Computed values

transition-state theory on CCSD(T)//PBE0-D3(BJ) predicts that the gas-phase reaction SiMe3(NHSiMe3) + H2O → SiMe2(NHSiMe3)(OH) + CH4 (remark: not checked against measurements; the barrier from the reactants' complex may be much higher) has a common logarithm of the pseudo-unimolecular rate constant in s⁻¹ at 200 °C with the co-reactant at 100 Pa of -19.5, a common logarithm of the pseudo-unimolecular rate constant in s⁻¹ at 300 °C with the co-reactant at 100 Pa of -15.8 and a common logarithm of the pseudo-unimolecular rate constant in s⁻¹ at 400 °C with the co-reactant at 100 Pa of -13.2.

transition-state theory on ωB97M(2)//PBE0-D3(BJ) gives the gas-phase reaction Sn(NMe2)4 + NH3 → Sn(NH2)(NMe2)3 + HNMe2 (remark: not checked against measurements; the barrier from the reactants' complex may be much higher) a common logarithm of the pseudo-unimolecular rate constant in s⁻¹ at 200 °C with the co-reactant at 100 Pa of -2.0, a common logarithm of the pseudo-unimolecular rate constant in s⁻¹ at 300 °C with the co-reactant at 100 Pa of -1.1 and a common logarithm of the pseudo-unimolecular rate constant in s⁻¹ at 400 °C with the co-reactant at 100 Pa of -0.5.

transition-state theory on PBE0-D3(BJ) predicts that the gas-phase reaction Si(nPr)Cl3 + NH3 → Si(nPr)Cl2(NH2) + HCl (remark: not checked against measurements; the barrier from the reactants' complex may be much higher) has a common logarithm of the pseudo-unimolecular rate constant in s⁻¹ at 200 °C with the co-reactant at 100 Pa of -3.3, a common logarithm of the pseudo-unimolecular rate constant in s⁻¹ at 300 °C with the co-reactant at 100 Pa of -2.4 and a common logarithm of the pseudo-unimolecular rate constant in s⁻¹ at 400 °C with the co-reactant at 100 Pa of -1.7.

transition-state theory on PBE0-D3(BJ) predicts that the gas-phase reaction WO2Cl2 + SiH4 → WO2HCl + SiH3Cl (remark: not checked against measurements) has a common logarithm of the pseudo-unimolecular rate constant in s⁻¹ at 200 °C with the co-reactant at 100 Pa of -7.8, a common logarithm of the pseudo-unimolecular rate constant in s⁻¹ at 300 °C with the co-reactant at 100 Pa of -6.0 and a common logarithm of the pseudo-unimolecular rate constant in s⁻¹ at 400 °C with the co-reactant at 100 Pa of -4.7.

transition-state theory on CCSD(T)//PBE0-D3(BJ) gives the gas-phase reaction MoOCl3 + NH3 → MoOCl2(NH2) + HCl (remark: not checked against measurements; the barrier from the reactants' complex may be much higher) a common logarithm of the pseudo-unimolecular rate constant in s⁻¹ at 200 °C with the co-reactant at 100 Pa of -1.6, a common logarithm of the pseudo-unimolecular rate constant in s⁻¹ at 300 °C with the co-reactant at 100 Pa of -0.9 and a common logarithm of the pseudo-unimolecular rate constant in s⁻¹ at 400 °C with the co-reactant at 100 Pa of -0.3.

transition-state theory on ωB97M(2)//PBE0-D3(BJ) gives the gas-phase reaction InH3 + NH3 → InH2(NH2) + H2 (remark: not checked against measurements; the barrier from the reactants' complex may be much higher) a common logarithm of the pseudo-unimolecular rate constant in s⁻¹ at 200 °C with the co-reactant at 100 Pa of -5.1, a common logarithm of the pseudo-unimolecular rate constant in s⁻¹ at 300 °C with the co-reactant at 100 Pa of -3.6 and a common logarithm of the pseudo-unimolecular rate constant in s⁻¹ at 400 °C with the co-reactant at 100 Pa of -2.5.

transition-state theory on ωB97M-V//PBE0-D3(BJ) predicts that the gas-phase reaction TiMe4 + HF → TiMe3F + CH4 (remark: not checked against measurements; the reactants first form a complex; the barrier from the reactants' complex may be much higher) has a common logarithm of the pseudo-unimolecular rate constant in s⁻¹ at 200 °C with the co-reactant at 100 Pa of 3.8, a common logarithm of the pseudo-unimolecular rate constant in s⁻¹ at 300 °C with the co-reactant at 100 Pa of 3.7 and a common logarithm of the pseudo-unimolecular rate constant in s⁻¹ at 400 °C with the co-reactant at 100 Pa of 3.6.

transition-state theory on ωB97M-V//PBE0-D3(BJ) predicts that the gas-phase reaction Ga(OMe)3 + H2S → Ga(OMe)2(SH) + MeOH (remark: not checked against measurements; the reactants first form a complex; the barrier from the reactants' complex may be much higher) has a common logarithm of the pseudo-unimolecular rate constant in s⁻¹ at 200 °C with the co-reactant at 100 Pa of 3.8, a common logarithm of the pseudo-unimolecular rate constant in s⁻¹ at 300 °C with the co-reactant at 100 Pa of 3.6 and a common logarithm of the pseudo-unimolecular rate constant in s⁻¹ at 400 °C with the co-reactant at 100 Pa of 3.4.

transition-state theory on PBE0-D3(BJ) gives the gas-phase reaction MoCp2H2 + NH3 → MoCpH2(NH2) + CpH (remark: not checked against measurements; the saddle lies below the separated products; a ground state's spin is unsure; the barrier from the reactants' complex may be much higher) a common logarithm of the pseudo-unimolecular rate constant in s⁻¹ at 200 °C with the co-reactant at 100 Pa of -19.4, a common logarithm of the pseudo-unimolecular rate constant in s⁻¹ at 300 °C with the co-reactant at 100 Pa of -15.5 and a common logarithm of the pseudo-unimolecular rate constant in s⁻¹ at 400 °C with the co-reactant at 100 Pa of -12.8.

transition-state theory on ωB97M(2)//PBE0-D3(BJ) predicts that the gas-phase reaction MoI4 + NH3 → MoI3(NH2) + HI (remark: not checked against measurements; the barrier from the reactants' complex may be much higher) has a common logarithm of the pseudo-unimolecular rate constant in s⁻¹ at 200 °C with the co-reactant at 100 Pa of -6.2, a common logarithm of the pseudo-unimolecular rate constant in s⁻¹ at 300 °C with the co-reactant at 100 Pa of -4.5 and a common logarithm of the pseudo-unimolecular rate constant in s⁻¹ at 400 °C with the co-reactant at 100 Pa of -3.2.

transition-state theory on PBE0-D3(BJ) predicts that the gas-phase reaction GaH3 + H2S → GaH2(SH) + H2 (remark: not checked against measurements; the barrier from the reactants' complex may be much higher) has a common logarithm of the pseudo-unimolecular rate constant in s⁻¹ at 200 °C with the co-reactant at 100 Pa of 1.7, a common logarithm of the pseudo-unimolecular rate constant in s⁻¹ at 300 °C with the co-reactant at 100 Pa of 2.1 and a common logarithm of the pseudo-unimolecular rate constant in s⁻¹ at 400 °C with the co-reactant at 100 Pa of 2.3.

transition-state theory on r2SCAN-D4//PBE0-D3(BJ) gives the gas-phase reaction CoF2 + SiH4 → CoHF + SiH3F (remark: not checked against measurements; the program warned about an electronic state; oxidative addition wasn't searched) a common logarithm of the pseudo-unimolecular rate constant in s⁻¹ at 200 °C with the co-reactant at 100 Pa of 2.3, a common logarithm of the pseudo-unimolecular rate constant in s⁻¹ at 300 °C with the co-reactant at 100 Pa of 2.6 and a common logarithm of the pseudo-unimolecular rate constant in s⁻¹ at 400 °C with the co-reactant at 100 Pa of 2.8.

transition-state theory on ωB97M-V//PBE0-D3(BJ) gives the gas-phase reaction Sn(dmamp)2 + HF → SnF(dmamp) + Hdmamp (dmamp: 1-dimethylamino-2-methyl-2-propoxo) (remark: not checked against measurements; the saddle lies below the separated products; the reactants first form a complex; the barrier from the reactants' complex may be much higher) a common logarithm of the pseudo-unimolecular rate constant in s⁻¹ at 200 °C with the co-reactant at 100 Pa of 5.5, a common logarithm of the pseudo-unimolecular rate constant in s⁻¹ at 300 °C with the co-reactant at 100 Pa of 5.0 and a common logarithm of the pseudo-unimolecular rate constant in s⁻¹ at 400 °C with the co-reactant at 100 Pa of 4.5.

transition-state theory on ωB97M(2)//PBE0-D3(BJ) predicts that the gas-phase reaction Sn(NMe2)4 + H2O → Sn(NMe2)3(OH) + HNMe2 (remark: not checked against measurements; the reactants first form a complex; the barrier from the reactants' complex may be much higher) has a common logarithm of the pseudo-unimolecular rate constant in s⁻¹ at 200 °C with the co-reactant at 100 Pa of 2.5, a common logarithm of the pseudo-unimolecular rate constant in s⁻¹ at 300 °C with the co-reactant at 100 Pa of 2.5 and a common logarithm of the pseudo-unimolecular rate constant in s⁻¹ at 400 °C with the co-reactant at 100 Pa of 2.6.

transition-state theory on PBE0-D3(BJ) gives the gas-phase reaction Hf(NEtMe)4 + H2O → Hf(NEtMe)3(OH) + HNEtMe (remark: not checked against measurements; the reactants first form a complex; the barrier from the reactants' complex may be much higher) a common logarithm of the pseudo-unimolecular rate constant in s⁻¹ at 200 °C with the co-reactant at 100 Pa of 3.9, a common logarithm of the pseudo-unimolecular rate constant in s⁻¹ at 300 °C with the co-reactant at 100 Pa of 3.5 and a common logarithm of the pseudo-unimolecular rate constant in s⁻¹ at 400 °C with the co-reactant at 100 Pa of 3.3.

transition-state theory on ωB97M-V//PBE0-D3(BJ) predicts that the gas-phase reaction NbMe5 + NH3 → NbMe4(NH2) + CH4 (remark: not checked against measurements; the barrier from the reactants' complex may be much higher) has a common logarithm of the pseudo-unimolecular rate constant in s⁻¹ at 200 °C with the co-reactant at 100 Pa of -3.5, a common logarithm of the pseudo-unimolecular rate constant in s⁻¹ at 300 °C with the co-reactant at 100 Pa of -2.5 and a common logarithm of the pseudo-unimolecular rate constant in s⁻¹ at 400 °C with the co-reactant at 100 Pa of -1.8.

transition-state theory on r2SCAN-D4//PBE0-D3(BJ) predicts that the gas-phase reaction Zr(NMe2)4 + HF → ZrF(NMe2)3 + HNMe2 (remark: not checked against measurements; the reactants first form a complex; the barrier from the reactants' complex may be much higher; at the collision or kT/h limit) has a common logarithm of the pseudo-unimolecular rate constant in s⁻¹ at 300 °C with the co-reactant at 100 Pa of 6.9 and a common logarithm of the pseudo-unimolecular rate constant in s⁻¹ at 400 °C with the co-reactant at 100 Pa of 6.9.

transition-state theory on CCSD(T)//PBE0-D3(BJ) predicts that the gas-phase reaction SiPh(OMe)3 + HF → SiPhF(OMe)2 + MeOH (remark: not checked against measurements; the barrier from the reactants' complex may be much higher) has a common logarithm of the pseudo-unimolecular rate constant in s⁻¹ at 200 °C with the co-reactant at 100 Pa of -4.8, a common logarithm of the pseudo-unimolecular rate constant in s⁻¹ at 300 °C with the co-reactant at 100 Pa of -3.6 and a common logarithm of the pseudo-unimolecular rate constant in s⁻¹ at 400 °C with the co-reactant at 100 Pa of -2.7.

transition-state theory on CCSD(T)//PBE0-D3(BJ) gives the gas-phase reaction SnMe4 + H2O → SnMe3(OH) + CH4 (remark: not checked against measurements; the barrier from the reactants' complex may be much higher) a common logarithm of the pseudo-unimolecular rate constant in s⁻¹ at 200 °C with the co-reactant at 100 Pa of -13.3, a common logarithm of the pseudo-unimolecular rate constant in s⁻¹ at 300 °C with the co-reactant at 100 Pa of -10.3 and a common logarithm of the pseudo-unimolecular rate constant in s⁻¹ at 400 °C with the co-reactant at 100 Pa of -8.2.

transition-state theory on ωB97M-V//PBE0-D3(BJ) gives the gas-phase reaction In(NEt2)3 + NH3 → In(NH2)(NEt2)2 + HNEt2 (remark: not checked against measurements; the saddle lies below the separated products; the reactants first form a complex; the barrier from the reactants' complex may be much higher) a common logarithm of the pseudo-unimolecular rate constant in s⁻¹ at 200 °C with the co-reactant at 100 Pa of 3.9, a common logarithm of the pseudo-unimolecular rate constant in s⁻¹ at 300 °C with the co-reactant at 100 Pa of 3.5 and a common logarithm of the pseudo-unimolecular rate constant in s⁻¹ at 400 °C with the co-reactant at 100 Pa of 3.3.

transition-state theory on ωB97M-V//PBE0-D3(BJ) predicts that the gas-phase reaction Sn(iPr)(NMe2)3 + NH3 → Sn(iPr)(NH2)(NMe2)2 + HNMe2 (remark: not checked against measurements; the barrier from the reactants' complex may be much higher) has a common logarithm of the pseudo-unimolecular rate constant in s⁻¹ at 200 °C with the co-reactant at 100 Pa of -3.7, a common logarithm of the pseudo-unimolecular rate constant in s⁻¹ at 300 °C with the co-reactant at 100 Pa of -2.6 and a common logarithm of the pseudo-unimolecular rate constant in s⁻¹ at 400 °C with the co-reactant at 100 Pa of -1.8.

transition-state theory on ωB97M-V//PBE0-D3(BJ) predicts that the gas-phase reaction HfF4 + H2O → HfF3(OH) + HF (remark: not checked against measurements; the saddle lies below the separated products; the barrier from the reactants' complex may be much higher) has a common logarithm of the pseudo-unimolecular rate constant in s⁻¹ at 200 °C with the co-reactant at 100 Pa of 3.1, a common logarithm of the pseudo-unimolecular rate constant in s⁻¹ at 300 °C with the co-reactant at 100 Pa of 3.2 and a common logarithm of the pseudo-unimolecular rate constant in s⁻¹ at 400 °C with the co-reactant at 100 Pa of 3.2.

transition-state theory on r2SCAN-D4//PBE0-D3(BJ) predicts that the gas-phase reaction SiH2I2 + H2O → SiHI2(OH) + H2 (remark: not checked against measurements; the barrier from the reactants' complex may be much higher) has a common logarithm of the pseudo-unimolecular rate constant in s⁻¹ at 200 °C with the co-reactant at 100 Pa of -10.7, a common logarithm of the pseudo-unimolecular rate constant in s⁻¹ at 300 °C with the co-reactant at 100 Pa of -8.3 and a common logarithm of the pseudo-unimolecular rate constant in s⁻¹ at 400 °C with the co-reactant at 100 Pa of -6.7.

transition-state theory on CCSD(T)//PBE0-D3(BJ) predicts that the gas-phase reaction SiMeCl3 + NH3 → SiMeCl2(NH2) + HCl (remark: not checked against measurements; the barrier from the reactants' complex may be much higher) has a common logarithm of the pseudo-unimolecular rate constant in s⁻¹ at 200 °C with the co-reactant at 100 Pa of -4.5, a common logarithm of the pseudo-unimolecular rate constant in s⁻¹ at 300 °C with the co-reactant at 100 Pa of -3.3 and a common logarithm of the pseudo-unimolecular rate constant in s⁻¹ at 400 °C with the co-reactant at 100 Pa of -2.4.